An O atom (bonded to 1 In, 1 Ga and 2 Zn; 2.85 Å from the defect) at an O vacancy (charge +2; the missing O was bonded to 1 In, 1 Ga and 2 Zn; nearest metals Zn at 2.0 Å, Zn at 2.3 Å, In at 2.6 Å, Ga at 2.6 Å and In at 3.3 Å) in amorphous In-Ga-Zn-O (In:Ga:Zn = 3:1:2) was studied in HSE06 on r2SCAN geometries (remark: such values missed their lab check; a learned potential made the glass), where its ¹⁷O quadrupole coupling C_Q (eQV_zz/h) equals -3.08 MHz. An O atom (bonded to 1 Ga and 2 Zn; 3.34 Å from the defect) at an O vacancy holding two H (charge 0; as two H on metals; the missing O was bonded to 1 Ga and 2 Zn; nearest metals Zn at 1.7 Å, Ga at 2.2 Å, Zn at 2.6 Å, Zn at 3.3 Å and Ga at 3.7 Å) in amorphous InGaZnO4 of low density (5.53 g/cm³) was studied in LAK on r2SCAN geometries (remark: such values missed their lab check; a learned potential made the glass; includes a lasting rearrangement of the glass), where its ¹⁷O quadrupole coupling C_Q (eQV_zz/h) equals 5.20 MHz. Within LAK on r2SCAN geometries, an O atom (bonded to 1 In and 2 Zn; 3.02 Å from the defect) at an O vacancy (charge 0; the missing O was bonded to 1 In, 1 Ga and 1 Zn; nearest metals Ga at 1.5 Å, Zn at 1.7 Å, In at 2.4 Å, Zn at 3.2 Å and In at 3.7 Å) in amorphous In-Ga-Zn oxide (In:Ga:Zn = 5:1:6) (remark: such values missed their lab check; a learned potential made the glass; the sign means little, as η is near 1) is found to have a ¹⁷O quadrupole coupling C_Q (eQV_zz/h) of -2.26 MHz. Within HSE06 on r2SCAN geometries, an O atom (bonded to 3 In and 1 Zn; 2.47 Å from the defect) at an O vacancy holding one H (charge -1; as H on metal; the missing O was bonded to 3 In and 1 Zn; nearest metals In at 1.7 Å, In at 2.0 Å, In at 2.3 Å, In at 3.5 Å and In at 3.9 Å) in amorphous In-Ga-Zn-O (In:Ga:Zn = 10:1:1) (remark: such values missed their lab check; a learned potential made the glass; it may ionize in a larger cell; metals trap two of the electrons, and in HSE06 such forms are almost never as stable as charge +1) is found to have a ¹⁷O quadrupole coupling C_Q (eQV_zz/h) of 3.16 MHz.